Simulation summary

| Compound | System | Theory | Remark | Stable charge q for E_V ≤ E_F ≤ E_C of Ge [e] |
|---|---|---|---|---|
| O vacancy near the GeO₂-on-Ge(001) interface after N addition to the defect | depth in a-GeO₂ = 0.4 Å, relative to interface 1 | r2SCAN | one site in one model; shallow levels aren't counted | -1 |